## I-42d CuGaS2 (110) grown on I-42d ZnGeP2 (110)
r2SCAN+rVV10 results
interface separation energy: 1.69 J m⁻²
shortest film–substrate distance: 2.23 Å
interface dipole potential: 0.00885 eV

## Fm-3m KCl (100) grown on P63/mmc WSe2 (0001)
r2SCAN+rVV10 results
interface separation energy: 0.227 J m⁻²
shortest film–substrate distance: 3.53 Å
interface dipole potential: -0.209 eV